bare Co(0001) surface, reaction WF4* → WF3* + F* (further dissociation; following WF6 → WF5* + F* and then WF5* → WF4* + F*; the grafted W is bonded to five Co of the surface), 0.84 nm² surface cell by r2SCAN+rVV10 -> q_B(reacting Co, TS) 0.23 e, q_B(reacting W, TS) 2.08 e, q_B(reacting F, TS) -0.72 e